Calculated properties

Calculations on wurtzite Al0.67Sc0.33N with Ga on 16.7% of the cation sites ((0001) film at -3% biaxial strain, one quasi-random Al24Sc16Ga8N48 cell, single domain) with r2SCAN+rVV10 (remark: not checked against measurements) yield an e33 piezoelectric coefficient of 1.31 C/m2, an e31 piezoelectric coefficient of -0.76 C/m2, an e15 piezoelectric coefficient of -0.48 C/m2 and a piezoelectric stress constant e31,f of a clamped thin film of -1.37 C/m2. With DD-PBE0, we obtain for N on O's site in amorphous InGaZnO4 (at an O site originally bonded to Ga at 1.83 Å, Zn at 1.93 Å, Zn at 1.96 Å) (remark: a learned potential made the glass; not checked against measurements, and a related check on crystals missed; one site in one model) a reaction energy for filling the oxygen vacancy with ½N2 (charge state 0 → -1, Fermi level at the CBM, negative if favorable) of -0.09 eV and a reaction energy for filling the oxygen vacancy with ½N2 (charge state +2 → -1, Fermi level at the CBM, negative if favorable) of -0.27 eV.